Computed values

DFT-r2SCAN run on rhombohedral MnAgSe₂ [No. 160] finished: elastic constant (C11) = 82.2 GPa, elastic constant (C12) = 40.2 GPa, elastic constant (C13) = 53.9 GPa, elastic constant (C33) = 127 GPa, elastic constant (C44) = 7.4 GPa, elastic constant (C14) = -8.2 GPa
DFT-r2SCAN run on Mg6AgGa5 [Cmmm] finished: elastic constant (C11) = 91.8 GPa, elastic constant (C12) = 27.3 GPa, elastic constant (C13) = 47.1 GPa, elastic constant (C22) = 92.2 GPa, elastic constant (C23) = 48.2 GPa, elastic constant (C33) = 89.4 GPa
r2SCAN+U run on triclinic Mo₂P₃O₁₂ [No. 2] finished: elastic constant (C45) = -8.6 GPa, elastic constant (C46) = 6.7 GPa, elastic constant (C56) = -15.1 GPa
r2SCAN+U run on trigonal CrDyTeO₆ [No. 163] finished: elastic constant (C11) = 309 GPa, elastic constant (C12) = 134 GPa, elastic constant (C13) = 111 GPa, elastic constant (C33) = 204 GPa, elastic constant (C44) = 92.5 GPa, elastic constant (C15) = 24.1 GPa